ordered Sn₀.₂₅Si₀.₃₇₅Ge₀.₃₇₅ in Pm, -1% strain applied along the [001] axis
functional: hybrid DFT (HSE06)
calculated electronic band gap: 0.63 eV

CaF₆Pd in Fm-3m
functional: GW (G0W0@r²SCAN)
calculated electronic band gap: 6.39 eV